First-principles data

The C<sub>i</sub>-O<sub>i</sub> complex in 4H-silicon carbide (4H polytype, charge -1, spin 1/2, about Cs symmetry, nucleus: C with 4 Si at 1.84 to 1.91 Å, 2.74 Å from the atom with the most spin, mean of 2 alike) was studied in DD-PBE0 on HSE06 geometries, where its isotropic ¹³C hyperfine coupling a equals 30.3 MHz, its axial ¹³C hyperfine coupling b (A∥ = a + 2b) equals 2.71 MHz and its net spin on the atom (in its Voronoi cell) equals 0.029 electrons.